PBE0 run on monoclinic HfO2 in P21/c, C on O's site finished: metastable (2+/3+) thermodynamic transition level above the valence band edge = 3.33 eV, metastable (1+/2+) thermodynamic transition level above the valence band edge = 3.17 eV, metastable (0/1+) thermodynamic transition level above the valence band edge = 3.48 eV, metastable (1-/0) thermodynamic transition level above the valence band edge = 3.24 eV, metastable (2-/1-) thermodynamic transition level above the valence band edge = 3.36 eV